Simulation summary

According to r2SCAN meta-GGA, the point defect Zr_Ba (site 2 of 2) in Ba₃Cu₄P₄ (P-3m1, no. 164) (site fraction 1/9) has a lattice constant a of 4.170 Å, a lattice constant c of 15.97 Å, a mean distance from the doped site to its 12 nearest neighbours of 3.057 Å and a change in volume per atom of -0.209 %.
At the optB88-vdW level, a 2D slab of YHBrI (P6₃mc, no. 186) (number of layers: 3) shows a calculated smallest direct gap of 2.999 eV.
According to DFT (PBEsol), a Pb₂Cd₂SnSe₅(11-20) slab (R-3m, no. 166) (8.4 Å slab) has an ionization energy of 4.6 eV.
According to r2SCAN+SOC, W substituting for Ta in L12 TaCo3 (Pm-3m) (12.5% W) has a density of states within about 0.4 eV of the Fermi level of 0.787 states/eV per atom.
At the r2SCAN meta-GGA level, the (111) surface of PdIn2 (Fm-3m) (7.3 Å film) (remark: doubtful) shows a work function of 4.2 eV.
At the HSE06 hybrid DFT level, the point defect As_Ge (site 7 of 7) in Pt₅Ni₃Ge₇Si (Pm, no. 6) (site fraction 1/21) shows a substitution energy of 0.3 eV.
At the DFT (PBEsol) level, an In₂Sn₇(10-10) slab (P-31m, no. 162) (19.7 Å slab) shows a surface energy of 0.5 J/m².
At the r2SCAN meta-GGA level, a RuCuAl₃(110) slab (I4mm, no. 107) (8.8 Å slab) shows a surface energy of 1.4 J/m².
According to PBEsol+SOC, FeCo₃Ga₂ (P4/mmm, no. 123) has a density of states within about 0.2 eV of the Fermi level of 0.480 states/eV per atom, a largest spin moment on one atom of 2.804 μB and a largest orbital moment on one atom, in size of 0.051 μB.
According to DFT (PBEsol), the (100) surface of ZrTiO4 (P-421m) (4.7 Å film) has a mean distance to the nearest neighbour of 1.857 Å, a distance between the film's outermost nuclei of 4.263 Å and a shortest distance between two atoms of 1.806 Å.
At the r2SCAN meta-GGA level, a (110)-oriented film of FeSi₂ (around 8 Å in thickness) shows a work function of 4.8 eV.
According to HSE06 hybrid DFT, the (100) surface of Cs2HgSnTe4 (I-42m) (4.5 Å film) has a surface energy of 0.2 J/m².